Formula  System  Method  Remark  E_mix (reference: WTiTe4 and WTiSe4 sheets of the same type) [meV/atom]
WTiTe3Se  sheet  DFT (LDA)  doubtful: it includes the strain energy of another functional's geometry  -15.35